DFT results

compound  space group  system  functional  calculated gap between the highest occupied and lowest unoccupied levels [eV]
Ga3PAsSb  P3m1  neutral As monovacancy (V(As)) (site 2 of 2), 36 atoms per supercell  GGA-PBEsol  0.000
HfZr2S4Se2  P-3m1  Br substituting for Se (Br(Se)), site fraction 1/8  rVV10  0.000
InSiTe3  P-31m  Tl substituting for Si (Tl(Si)), 25% Tl doping  rVV10  0.000
Sc3GaN4  C2/m  neutral N vacancy (next to 2 Ga and 4 Sc), 32-atom cell  HSE06 hybrid DFT  0.000